Computed values

monoclinic RhNi2Al3 intermetallic [C2/m, monoclinic] was studied in MACE-MPA-0 (machine-learned potential), where its E_form equals -0.79 eV atom⁻¹.
Within r2SCAN meta-GGA, Sn-site In (In_Sn) (site 1 of 2) in tetragonal beryllium cadmium tin phosphide BeCdSn2P4 [I-4, tetragonal] (1 out of 8) is found to have a cell parameter a of 5.605 Å, a cell length c of 11.47 Å, a mean distance between the dopant and its 4 nearest neighbours of 2.538 Å and a relative change in volume per atom of -0.145 %.
A neutral C-site vacancy (V_C) (site 1 of 3) in rhombohedral zirconium tungsten carbide Zr2W2C3 [R3m, rhombohedral] (calculated in a cell of 28 atoms) was studied in DFT (PBEsol), where its mean density of states in a window of roughly ±0.4 eV centred on EF equals 0.385 states/eV per atom.
Within DFT (PBEsol), orthorhombic Na2MgSeS [I212121, orthorhombic] is found to have an arithmetic mean of the Voigt and Reuss shear moduli of 11.34 GPa, a VRH Young's modulus of 29.63 GPa, a max. Γ phonon freq. (computed cell) of 320.4 cm⁻¹, an enthalpy of mixing ΔH_mix from the P-4m2 end members Na2MgSe2 and Na2MgS2 of 0.459 meV/atom, an isotropic Poisson ratio (VRH) of 0.306 and a polycrystalline longitudinal elastic wave velocity vl of 4.193 km s⁻¹.
The (11-20) facet of hexagonal AlCu intermetallic [P-6m2, hexagonal] (film 12.4 angstroms in thickness) was studied in r2SCAN meta-GGA, where its mean density of states in a window of roughly ±0.2 eV centred on EF equals 0.282 states/eV per atom.
Within PBE+D3, the (110) surface of rock-salt ZnO [Fm-3m] (10.7 Å film) is found to have a calculated energy band gap of 0.00 eV. Measurements on bulk ZnO (hexagonal) find a band gap of 3.2 eV (300 K, direct).
Within B3LYP, monoclinic SnGeBiSb3Te8 [Pm, monoclinic] (remark: doubtful: it includes the strain energy of another functional's geometry) is found to have an enthalpy of mixing ΔH_mix from the Pm end members Ge2BiSb3Te8 and Sn2BiSb3Te8 of 4.018 meV/atom.
A neutral Si-site vacancy (V_Si) (site 1 of 5) in trigonal SnSi5C6 [P3m1, trigonal] (calculated in a cell of 36 atoms) was studied in HSE06 hybrid DFT (remark: doubtful: the moment doesn't fit the electron count, so bands are partly filled on this k-mesh), where its calculated largest gap near EF equals 0.346 eV, its calculated E_gap (HOMO-LUMO) equals 0.000 eV, its total spin moment per cell equals 1.111 μB and its maximum local spin moment equals 0.371 μB.
Co-site Pd (Pd_Co) in CaF2-type cobalt disilicide (1 out of 8) was studied in DFT (PBE), where its energy of substitution equals 0.74 eV.
the (11-20) trigonal cadmium zinc sulfide Cd2ZnS3 surface [P3m1, trigonal] (film 4.1 angstroms in thickness) was studied in PBE+D3(BJ), where its calculated direct band gap equals 2.312 eV.
A (100) film of Ga2Al2P3Cl3 (about 10 Å thick (on the ordered crystal's own axes), with N for the outermost P) was studied in HSE06@PBE, where its CBM depth below vacuum equals 4.00 eV.
Within r2SCAN meta-GGA, the (010) surface of WGeSi [Cmcm] (16.1 Å film) is found to have a mean density of states in a window of roughly ±0.2 eV centred on EF of 0.391 states/eV per atom.
A 2D form of boron phosphide (BP) was studied in DFT (PBE), where its ionization potential equals 5.13 eV.
Hf-site Ta (Ta_Hf) in a sheet of hafnium zirconium selenide Hf2ZrSe6 (with 25% tantalum) was studied in DFT (PBE), where its calculated E_gap (HOMO-LUMO) equals 0.000 eV.
the (11-20) CuPt-type In0.5Ga0.5As surface (film 6.2 angstroms in thickness) was studied in r2SCAN meta-GGA (remark: doubtful: it includes the strain energy of another functional's geometry), where its specific surface energy equals 0.63 J/m².
Within DFT (PBE), the (010) facet of monoclinic NiCuAl intermetallic [Cm, monoclinic] (film 8.2 angstroms in thickness) is found to have a mean density of states in a window of roughly ±0.2 eV centred on EF of 0.568 states/eV per atom.
Within GLLB-SC, the (110) zinc-blende copper(I) chloride surface [F-43m, cubic] (film 13.4 angstroms in thickness) (remark: doubtful: the cells may differ in a second way, such as a distortion that only some of them made, so their differences needn't come from the stated change) is found to have a calculated energy band gap of 2.56 eV. When bulk CuCl (F-43m) is measured, the band gap is 3.4 eV (direct).
monoclinic gallium aluminum arsenide Ga2AlAs3 [Pm, monoclinic] was studied in DFT (PBEsol), where its average distance from As to its 4 nearest neighbors equals 2.453 Å.
Within DFT-LDA, the (11-20) hexagonal VBC surface [P-6m2, hexagonal] (film 6.9 angstroms in thickness) is found to have a specific surface energy of 2.22 J/m².
Within rSCAN, rhombohedral ordered Ga0.5Al0.5 [R-3m, rhombohedral] is found to have a mean density of states in a window of roughly ±0.2 eV centred on EF of 0.391 states/eV per atom and a Fermi-surface average of vF of 14.68 10⁵ m/s.
A 2D form of HfZrTiSnS8 was studied in DFT (PBE), where its ionization potential equals 6.40 eV.
Within PBE+D4, a neutral Cs-on-Au antisite in CsAuSe [Cmcm] (24-atom cell, from the pure elements) (remark: doubtful: it includes the strain energy of another functional's geometry) is found to have a formation enthalpy of -0.55 eV.
Within PBE+D3(BJ), Se-site Cl (Cl_Se) (6-fold site) in a sheet of LiSbSe2 (1 out of 16) (remark: doubtful) is found to have an electron work function of 4.49 eV.
Within DFT (PBE), the (0001) surface of TaGe2 [P6222] (6.8 Å film) is found to have a mean density of states in a window of roughly ±0.2 eV centred on EF of 0.663 states/eV per atom.
Within DFT (PBEsol), a thin (110)-oriented layer of BPC2 (approximately 11 Å in thickness, {112}-oriented in the parent tetragonal frame, indium in place of the outermost boron) is found to have an ionization potential of 4.58 eV.
N-site P (P_N) (site 2 of 3) in rhombohedral ordered Hf0.2Ti0.8N [R-3m, rhombohedral] (1 out of 20) was studied in r2SCAN meta-GGA, where its energy of substitution equals 3.80 eV.
Within DFT (PBEsol), the (001) gamma-TaNO surface (film 19.2 angstroms in thickness) is found to have a CBM depth below vacuum of 4.45 eV.
Within PBE+D3(BJ), Bi substituting for Se (site 2 of 2) in Cd5HgSe2Te4 [P3m1] (1 in 6) (remark: doubtful: the moment doesn't fit the electron count, so bands are partly filled on this k-mesh) is found to have a total spin moment per cell of 0.525 μB and a maximum local spin moment of 0.084 μB.
The (010) facet of orthorhombic lithium cuprate (Li2CuO2) [Immm, orthorhombic] (film 3.7 angstroms in thickness) was studied in DFT (PBE), where its mean density of states in a window of roughly ±0.2 eV centred on EF equals 0.689 states/eV per atom.
Within PBE+D3(BJ), a thin (111)-oriented layer of sodium sulphide (Na2S) (thickness ≈ 11 Å) is found to have a CBM depth below vacuum of 1.59 eV.
Al-site Sn (Sn_Al) (site 1 of 2) in trigonal indium aluminum phosphide InAl2P3 [P3m1, trigonal] (1 out of 8) was studied in r2SCAN meta-GGA, where its energy of substitution equals 2.23 eV.
Within PBE+D3(BJ), a sheet of GeS2 [P42/nmc] (1 layer) is found to have an orientationally averaged effective hole mass (harmonic average) of 0.690 m_0.